DFT results

* SrNiSnPb2 (space group I4mm, no. 107): DFT (PBEsol) mean atomic volume 26 Å³/atom
* HgTe (space group F-43m, no. 216), Mn dopant on a Hg site, 1 of 16 replaced: r2SCAN meta-GGA a-axis length 6.556 Å, average of the 4 shortest interatomic distances from the doping site 2.741 Å, atomic volume change ΔΩ/Ω_0 -0.761 %
* (110)-oriented CsKPdH2 surface (space group I4mm, no. 107), 9.0-Å-thick slab: HSE06 hybrid DFT surface formation energy 0.1 J/m²
* (110)-oriented Ta2NbRu2Cu surface (space group P4mm, no. 99), 6.4-Å-thick slab: DFT (PBEsol) density of states N(E) averaged over approximately E_F ± 0.2 eV 0.650 states/eV per atom
* CoCr2Te4, (001) film, about 12 Å thick (on the ordered crystal's own axes), with Se for the outermost Te: MVS magnetic moment 1.0 μB/atom
* Pd2AuCu2, (001)-oriented film, film thickness ca. 9 Å, Miller indices {110} in the underlying tetragonal lattice, Ni substitution at the outermost Pd positions: r2SCAN meta-GGA density of states N(E) averaged over approximately E_F ± 0.2 eV 0.599 states/eV per atom, near-E_F spin polarization -40.91 %, largest local magnetic moment (spin contribution) 0.955 Bohr magnetons
* (100)-oriented SrNiGe3 surface (space group I4mm, no. 107), 8.7-Å-thick slab: r2SCAN meta-GGA surface formation energy 0.8 J/m²
* NbPt2 (space group Immm), In substituting for Nb, 1 in 9: HSE06 hybrid DFT energy of substitution 1.9 eV
* (10-11)-oriented Pd2Ni3 surface (space group R-3m, no. 166), 6.8-Å-thick slab: MACE-MPA-0 (machine-learned potential) surface formation energy 1.9 J/m²
* Ti6CoGa2 (space group P-62m, no. 189), neutral Ti vacancy (14-fold site), 27 atoms per supercell, pure elements as reference: r2SCAN+rVV10 energy of formation 3.1 eV
* (110)-oriented Sc3ZnAl2 surface (space group P4/mmm, no. 123), 9.3-Å-thick slab: HISS (remark: doubtful: it includes the strain energy of another functional's geometry) surface formation energy 1.4 J/m²
* (110)-oriented Y3Ru2Ni surface (space group P4/mmm, no. 123), 9.5-Å-thick slab: vdW-DF2 workfunction 3.2 eV